DFT results

Formula; Space group; Case; Functional; Lattice constant a [Å]; Lattice constant c [Å]; Density [g/cm³]; Mean distance to the nearest neighbour [Å]; Shortest distance from Se to its first shell of neighbours [Å]; Longest distance from Se to its first shell of neighbours [Å]
SnHf2S4Se2; P3m1, no. 156; +0.75% (0001) biaxial strain; r2SCAN+D3(BJ); 3.708; 17.96; 5.918; 2.584; 2.668; 2.675